Within DFT (r2SCAN), the (100) facet of monoclinic SnGa₄S₇ in Pc, No. 7 is found to have a surface formation energy of 0.37 J m⁻².